Calculated properties

harmonic transition-state theory on RPBE//rev-vdW-DF2 run on the reaction cyclo[CH(CH3)CH2N(CH3)2SiO]* → SiOCH(CH2N(CH3)2)(CH3)* on Ni(111) (remark: the surface itself rearranges; further bonds break past the saddle) finished: decadic logarithm of the forward rate coefficient in s⁻¹ at 200 °C = -16.9, decadic logarithm of the forward rate coefficient in s⁻¹ at 300 °C = -11.7, decadic logarithm of the forward rate coefficient in s⁻¹ at 400 °C = -8.1, decadic logarithm of the backward rate coefficient in s⁻¹ at 300 °C = -5.9
harmonic transition-state theory on RPBE//rev-vdW-DF2 run on the reaction NH3* + F* → NH2* + HF* on Rh(111) precovered with 11.9 F per nm², 1.01 nm² cell (remark: the barrier may be too high, as the path starts above the reactants' lowest state; the saddle has no imaginary mode on a rigid slab) finished: common logarithm of the rate constant of the forward reaction in s⁻¹ per site, at 200 °C and unit coverages = -0.2, common logarithm of the rate constant of the forward reaction in s⁻¹ per site, at 300 °C and unit coverages = 2.2, common logarithm of the rate constant of the forward reaction in s⁻¹ per site, at 400 °C and unit coverages = 3.9
harmonic transition-state theory on r²SCAN+rVV10//rev-vdW-DF2 run on the reaction SiH3OC(CH3)(CHC(CH3)(O))* → SiH2OC(CH3)(CHC(CH3)(O))* + H* on Ir(100) (remark: the same calculation in rev-vdW-DF2 missed its lab check on barriers; a lower, chelated state may have been missed; it probably has a faster way to split; the saddle is mainly another motion than the bond's breaking) finished: decadic logarithm of the forward rate coefficient in s⁻¹ at 200 °C = 11.7, decadic logarithm of the forward rate coefficient in s⁻¹ at 300 °C = 11.8, decadic logarithm of the forward rate coefficient in s⁻¹ at 400 °C = 11.9
harmonic transition-state theory on RPBE//rev-vdW-DF2 run on cyclo[CCCHCHCH]* → CHCHCCCH* on the Co/Si-terminated (110) surface of CoSi2 (remark: the surface itself rearranges; the barrier may be far too high, as the path may not begin at the reactant's lowest pose) finished: decadic logarithm of the forward rate coefficient in s⁻¹ at 200 °C = -6.7, decadic logarithm of the forward rate coefficient in s⁻¹ at 300 °C = -3.2, decadic logarithm of the forward rate coefficient in s⁻¹ at 400 °C = -0.6, decadic logarithm of the backward rate coefficient in s⁻¹ at 300 °C = 1.3
harmonic transition-state theory on rev-vdW-DF2 run on the reaction Pt(MeCp)(CH3)3* + H* → Pt(MeCp)(CH3)2* + CH4* on Pt(111) (remark: this method missed its lab check on barriers) finished: common logarithm of the rate constant of the forward reaction in s⁻¹ per site, at 200 °C and unit coverages = 1.0, common logarithm of the rate constant of the forward reaction in s⁻¹ per site, at 300 °C and unit coverages = 3.2, common logarithm of the rate constant of the forward reaction in s⁻¹ per site, at 400 °C and unit coverages = 4.8
harmonic transition-state theory on r²SCAN+rVV10//rev-vdW-DF2 run on reaction of adsorbed H2O with adsorbed iodine to form adsorbed HI and adsorbed OH on Al/Cu-terminated θ-CuAl2(101) (remark: the same calculation in rev-vdW-DF2 missed its lab check on barriers) finished: common logarithm of the rate constant of the forward reaction in s⁻¹ per site, at 200 °C and unit coverages = 3.3, common logarithm of the rate constant of the forward reaction in s⁻¹ per site, at 300 °C and unit coverages = 4.9, common logarithm of the rate constant of the forward reaction in s⁻¹ per site, at 400 °C and unit coverages = 6.0, 300 °C reverse rate constant per site at unit coverages, log10(k/s⁻¹) = 11.4
harmonic transition-state theory on rev-vdW-DF2 run on *CoH(PF3)3 → *Co(PF3)3 + *H over Co(0001) (remark: this method missed its lab check on barriers) finished: decadic logarithm of the forward rate coefficient in s⁻¹ at 200 °C = 10.1, decadic logarithm of the forward rate coefficient in s⁻¹ at 300 °C = 10.5, decadic logarithm of the forward rate coefficient in s⁻¹ at 400 °C = 10.8
harmonic transition-state theory on r²SCAN+rVV10//rev-vdW-DF2 run on reaction Ni(CH2CHCH)* → Ni* + CH2CHCH* on Al-terminated NiAl(100) (remark: the same calculation in rev-vdW-DF2 missed its lab check on barriers) finished: decadic logarithm of the forward rate coefficient in s⁻¹ at 200 °C = 6.3, decadic logarithm of the forward rate coefficient in s⁻¹ at 300 °C = 7.5, decadic logarithm of the forward rate coefficient in s⁻¹ at 400 °C = 8.3, 300 °C reverse rate constant per site at unit coverages, log10(k/s⁻¹) = 10.2